Cs4Rb2Ti2O7 (space group P21/c) was studied in r2SCAN, where its calculated density equals 4.36 g/cm^3, its energy relative to the most stable decomposition products equals -2 meV per atom and its cohesive energy per atom equals 4.63 eV/atom.

orthorhombic Ag9 Au6 K1 Rb2 (space group No. 62) was studied in r2SCAN, where its calculated density equals 9.12 g/cm^3, its energy relative to the most stable decomposition products equals 69 meV per atom, its cohesive energy per atom equals 2.80 eV/atom and its DOS at the Fermi level equals 0.25 per eV per atom.

Within r2SCAN, monoclinic F1 O5 Ti4 (space group No. 5) is found to have a calculated density of 4.57 g/cm^3, an energy relative to the most stable decomposition products of 62 meV per atom and a cohesive energy per atom of 6.48 eV/atom.

hexagonal Ba1 Be3 O4 (space group No. 182) was studied in r2SCAN, where its calculated density equals 4.39 g/cm^3 and its cohesive energy per atom equals 6.04 eV/atom.

hexagonal Be2 Co1 (space group No. 189) was studied in r2SCAN, where its calculated density equals 5.14 g/cm^3, its energy relative to the most stable decomposition products equals 27 meV per atom, its cohesive energy per atom equals 4.30 eV/atom and its DOS at the Fermi level equals 0.34 per eV per atom.

orthorhombic Ge3 O8 Si1 (space group No. 65) was studied in r2SCAN+rVV10, where its calculated density equals 5.84 g/cm^3, its energy relative to the most stable decomposition products equals 37 meV per atom and its cohesive energy per atom equals 5.47 eV/atom.

trigonal Cl6 Mn1 Ni2 (space group No. 164) was studied in r2SCAN+U+rVV10, where its calculated density equals 3.41 g/cm^3 and its energy relative to the most stable decomposition products equals 11 meV per atom.

hexagonal Ga2 Li1 (space group No. 180) was studied in r2SCAN, where its calculated density equals 5.02 g/cm^3, its energy relative to the most stable decomposition products equals 133 meV per atom, its cohesive energy per atom equals 2.58 eV/atom and its DOS at the Fermi level equals 0.29 per eV per atom.

Within r2SCAN, orthorhombic Cs1 O6 Sb1 Te1 (space group No. 74) is found to have a calculated density of 5.93 g/cm^3, an energy relative to the most stable decomposition products of -85 meV per atom and a cohesive energy per atom of 4.03 eV/atom.

Co3FeO4 (space group Pm-3m) was studied in r2SCAN, where its calculated density equals 6.48 g/cm^3, its energy relative to the most stable decomposition products equals 163 meV per atom and its cohesive energy per atom equals 4.89 eV/atom.

SrHgZn4 (space group P-6m2) was studied in r2SCAN, where its calculated density equals 7.69 g/cm^3, its energy relative to the most stable decomposition products equals 103 meV per atom, its cohesive energy per atom equals 1.57 eV/atom and its DOS at the Fermi level equals 0.35 per eV per atom.

cubic Ag1 Ca2 H6 Re1 (space group No. 225) was studied in r2SCAN, where its calculated density equals 5.98 g/cm^3, its energy relative to the most stable decomposition products equals 78 meV per atom and its cohesive energy per atom equals 3.20 eV/atom.

Within r2SCAN, HfPd8 (space group I4/mmm) is found to have a calculated density of 12.40 g/cm^3, an energy relative to the most stable decomposition products of -18 meV per atom, a cohesive energy per atom of 4.81 eV/atom and a DOS at the Fermi level of 0.84 per eV per atom.

rhombohedral Ca3 N8 Na1 Zr4 (space group No. 166) was studied in PBEsol, where its calculated density equals 4.96 g/cm^3, its energy relative to the most stable decomposition products equals 73 meV per atom and its DOS at the Fermi level equals 0.43 per eV per atom.

rhombohedral N4 Sc5 (space group No. 166) was studied in r2SCAN, where its calculated density equals 4.01 g/cm^3, its energy relative to the most stable decomposition products equals 16 meV per atom, its cohesive energy per atom equals 6.30 eV/atom and its DOS at the Fermi level equals 0.28 per eV per atom.

Within r2SCAN, monoclinic As1 O5 Ta1 (space group No. 5) is found to have a calculated density of 6.42 g/cm^3, an energy relative to the most stable decomposition products of 22 meV per atom and a cohesive energy per atom of 5.78 eV/atom.

Within r2SCAN, LiHfS2 (space group Fd-3m) is found to have a calculated density of 6.04 g/cm^3, an energy relative to the most stable decomposition products of 46 meV per atom, a cohesive energy per atom of 5.14 eV/atom and a DOS at the Fermi level of 0.33 per eV per atom.

tetragonal Al2 Cd1 P4 Si1 (space group No. 121) was studied in r2SCAN, where its calculated density equals 3.17 g/cm^3, its energy relative to the most stable decomposition products equals 2 meV per atom and its cohesive energy per atom equals 3.82 eV/atom.

Within r2SCAN+U, monoclinic potassium cuprate(III) (space group No. 12) is found to have a calculated density of 3.81 g/cm^3 and an energy relative to the most stable decomposition products of 56 meV per atom.

Within r2SCAN+rVV10, MoRuSi (space group F-43m) is found to have a calculated density of 7.79 g/cm^3, an energy relative to the most stable decomposition products of 205 meV per atom, a cohesive energy per atom of 6.10 eV/atom and a DOS at the Fermi level of 0.09 per eV per atom.

Within r2SCAN, hexagonal Mo1 P2 Ru1 (space group No. 194) is found to have a calculated density of 7.54 g/cm^3, an energy relative to the most stable decomposition products of 95 meV per atom, a cohesive energy per atom of 5.25 eV/atom and a DOS at the Fermi level of 0.40 per eV per atom.

orthorhombic Be1 S3 Si1 (space group No. 20) was studied in rev-vdW-DF2, where its calculated density equals 2.47 g/cm^3 and its energy relative to the most stable decomposition products equals 34 meV per atom.

chalcopyrite ZnSnN2 (space group I-42d) was studied in r2SCAN+rVV10, where its calculated density equals 6.59 g/cm^3, its energy relative to the most stable decomposition products equals 7 meV per atom and its cohesive energy per atom equals 3.83 eV/atom.

cubic Fe6 La1 Pd2 Sb24 Tl1 (space group No. 203) was studied in PBEsol, where its calculated density equals 8.31 g/cm^3 and its energy relative to the most stable decomposition products equals -16 meV per atom.

Within r2SCAN+rVV10, Na9RhSi6O18 (space group R3) is found to have a calculated density of 3.28 g/cm^3, an energy relative to the most stable decomposition products of 124 meV per atom and a cohesive energy per atom of 5.24 eV/atom.

Within r2SCAN, Mg4Hg2Si (space group P4/mmm) is found to have a calculated density of 5.98 g/cm^3, an energy relative to the most stable decomposition products of 63 meV per atom, a cohesive energy per atom of 1.93 eV/atom and a DOS at the Fermi level of 0.17 per eV per atom.

Within r2SCAN+rVV10, MgIn2Te4 (space group I-4) is found to have a calculated density of 5.15 g/cm^3, an energy relative to the most stable decomposition products of -11 meV per atom and a cohesive energy per atom of 3.05 eV/atom. Experiment gives MgIn2Te4 (β-Cu2HgI4 type, I-42m) a density of 5.39 g/cm³.

Within r2SCAN, Sc6CrS8 (space group I4/mmm) is found to have a calculated density of 3.45 g/cm^3, an energy relative to the most stable decomposition products of 67 meV per atom, a cohesive energy per atom of 5.41 eV/atom and a DOS at the Fermi level of 0.33 per eV per atom.

Within r2SCAN, cubic In3 Mg1 N4 (space group No. 215) is found to have a calculated density of 5.88 g/cm^3, an energy relative to the most stable decomposition products of 196 meV per atom, a cohesive energy per atom of 3.58 eV/atom and a DOS at the Fermi level of 0.51 per eV per atom.

tetragonal O8 Pb6 Zr1 (space group No. 139) was studied in r2SCAN, where its calculated density equals 8.47 g/cm^3, its energy relative to the most stable decomposition products equals 66 meV per atom and its cohesive energy per atom equals 4.70 eV/atom.

Within r2SCAN+U, monoclinic Cu2 Nb4 O11 (space group No. 9) is found to have a calculated density of 5.34 g/cm^3.

Ca2CrHf4V2Si3O24 (space group C2) was studied in r2SCAN, where its calculated density equals 4.35 g/cm^3, its energy relative to the most stable decomposition products equals 76 meV per atom and its cohesive energy per atom equals 6.56 eV/atom.